{"compound": "W11MoO36", "space_group": "#47", "method": "r2SCAN", "computed band gap with SOC [eV]": 0.79}
{"compound": "KMgInBr6", "space_group": "#163", "method": "r2SCAN+rVV10", "position of the highest-frequency peak in the bromine NQR spectrum [MHz]": 87.7}